transition-state theory on rev-vdW-DF2//r2SCAN+rVV10 (no better than guessing on published processes) predicts that the initial uptake of tricarbonyl(2,3-dimethylbutadiene)ruthenium with no inhibitor on uncovered Ru(0001) versus amorphous HfO₂ with a surface density of 6.7 F per nm² (precursor pressure of 10 Pa) (remark: this method missed its lab check on sticking probabilities; first steps on ideal surfaces, not a film's selectivity; one patch of a glass that a learned potential made; the slab has a lower form; this approach missed its lab check on selectivity; uptake on Ru(0001) may be too high) has a base-10 logarithm of the ratio of the uptake rate on Ru(0001) to that on fluorinated HfO₂ at 150 °C of 11.8, a base-10 logarithm of the ratio of the uptake rate on Ru(0001) to that on fluorinated HfO₂ at 250 °C of 10.6 and a base-10 logarithm of the ratio of the uptake rate on Ru(0001) to that on fluorinated HfO₂ at 350 °C of 9.8.